Calculated properties

Q: What does TASK give for an O vacancy with 2 N in place of 2 O beside it near the interface of amorphous SiO2 on amorphous InGaZnO4 (d_int = 6.4 Å (in a-InGaZnO4, from interface #1)) (remark: one site in one model; a metastable level in HSE06; the glass itself may hold the carrier; a nearby site is lower; a lower state of another sort isn't counted; includes a wider rearrangement of the stack; the same calculation in HSE06 missed its lab check)?
A: The thermodynamic transition level ε(+3/+2) relative to the valence band maximum of amorphous InGaZnO4 is 0.82 eV.

Task: estimate the HISS result for interstitial F near the a-Al2O3/a-InGaZnO4 interface (6.3 Å from interface 2 on the a-InGaZnO4 side, q = +1: 2 In neighbours, q = -1: 2 In + 1 Zn neighbours) (remark: one site in one model; includes a wider rearrangement of the stack; involves a charge at which the stack's own anions bond to each other; the defect moves or rebonds away from this site; not converged with the cell's size; its depth differs with its charge; the same calculation in HSE06 missed its lab check).
Answer: thermodynamic transition level ε(+1/-1) relative to the valence band maximum of amorphous InGaZnO4 1.92 eV